Task: estimate the DFT (r2SCAN) result for AgRbO₂ (space group Cmcm, No. 63).
Answer: ρ_calc 4.42 g/cm3, energy relative to competing phases -37 meV/atom and cohesion energy 3.08 eV per atom

Q: What does r2SCAN+rVV10 give for Sr2GaTaO6 (space group I4/m)?
A: The ρ_calc is 7.11 g/cm3, the energy relative to competing phases is -53 meV/atom and the cohesion energy is 6.32 eV per atom.

Q: What does DFT (r2SCAN) give for AlW₂ (space group P4₂/mnm, No. 136)?
A: The ρ_calc is 14.41 g/cm3, the energy relative to competing phases is 50 meV/atom, the cohesion energy is 6.56 eV per atom and the D(E_F) is 0.46 per eV per atom.

Task: estimate the r2SCAN+rVV10 result for hexagonal zinc indium sulfide (space group P-3m1, No. 164).
Answer: ρ_calc 4.34 g/cm3, energy relative to competing phases 83 meV/atom and cohesion energy 3.51 eV per atom
Experiment gives ZnIn2S4 (layered hexagonal) a density of 4.38 g/cm³.

Task: estimate the HSEsol result for NiIn15Te8S16 (space group Cm).
Answer: ρ_calc 4.46 g/cm3 and energy relative to competing phases 70 meV/atom

Task: estimate the optB86b-vdW result for β-hafnium nitride iodide.
Answer: ρ_calc 8.58 g/cm3 and energy relative to competing phases 22 meV/atom

Task: estimate the DFT (r2SCAN) result for Al₂ZrMg (space group P4/mmm, No. 123).
Answer: ρ_calc 3.84 g/cm3, energy relative to competing phases 53 meV/atom, cohesion energy 4.05 eV per atom and D(E_F) 0.27 per eV per atom

Task: estimate the r2SCAN+rVV10 result for Zr₂Ca₃O₇ (space group Cmc2₁, No. 36).
Answer: ρ_calc 4.29 g/cm3, energy relative to competing phases 27 meV/atom and cohesion energy 6.78 eV per atom

Q: What does DFT (r2SCAN) give for Na2Ga2GeS6 (space group Fdd2)?
A: The ρ_calc is 2.86 g/cm3, the energy relative to competing phases is -28 meV/atom and the cohesion energy is 3.64 eV per atom.
Measurements on Na2Ga2GeS6 (Fdd2) find a density of 2.944 g/cm³ (orthorhombic, calculated from X-ray cell).

Task: estimate the r2SCAN+rVV10 result for In2Se5 (space group C2/m).
Answer: ρ_calc 5.44 g/cm3, energy relative to competing phases 55 meV/atom and cohesion energy 3.11 eV per atom

Task: estimate the r2SCAN+rVV10 result for BeZn₃Te₄ (space group I-42m, No. 121).
Answer: ρ_calc 5.59 g/cm3, energy relative to competing phases 6 meV/atom and cohesion energy 2.88 eV per atom

Task: estimate the r2SCAN+rVV10 result for InLa₃Te₂ (space group Immm, No. 71).
Answer: ρ_calc 6.34 g/cm3, energy relative to competing phases 26 meV/atom, cohesion energy 4.82 eV per atom and D(E_F) 0.30 per eV per atom

Task: estimate the DFT (r2SCAN) result for NiZrSi₂ (space group Pbam, No. 55).
Answer: ρ_calc 5.95 g/cm3, energy relative to competing phases 62 meV/atom, cohesion energy 5.64 eV per atom and D(E_F) 0.47 per eV per atom

Q: What does DFT (r2SCAN) give for AlCuZr (space group Imma, No. 74)?
A: The ρ_calc is 6.20 g/cm3, the energy relative to competing phases is 17 meV/atom, the cohesion energy is 4.85 eV per atom and the D(E_F) is 0.51 per eV per atom.

Task: estimate the DFT (r2SCAN) result for AuLaO₃ (space group C2/m, No. 12).
Answer: ρ_calc 8.33 g/cm3, energy relative to competing phases 31 meV/atom and cohesion energy 5.23 eV per atom

Task: estimate the r2SCAN+rVV10 result for sodium hexafluoroarsenate (space group Fm-3m, No. 225).
Answer: ρ_calc 2.80 g/cm3, energy relative to competing phases 22 meV/atom and cohesion energy 3.78 eV per atom